Calculated properties

DFT (PBEsol) run on MgAgLa4HgSn (Pmmm) (remark: doubtful: the cell and its end members may not have kept one structure) finished: energy of mixing ΔE_mix (reference states: Mg2La4HgSn and Ag2La4HgSn, both in space group Pmmm) = 16.82 meV per atom